DFT results

Within HSE06, a triclinic Li₅CuO₄(100) slab [P-1, No. 2] (9.9 Å thin film) is found to have an average nearest-neighbor distance of 1.867 Å, an extent of the slab's atomic coordinates along the surface normal of 8.469 Å and a shortest interatomic distance d_min of 1.796 Å.